Calculated properties

monoclinic In₆Ga (C2/m, monoclinic), neutral In_Ga defect, 28-atom cell by r2SCAN -> N(E) within ~0.4 eV of E_F 0.447 states/eV per atom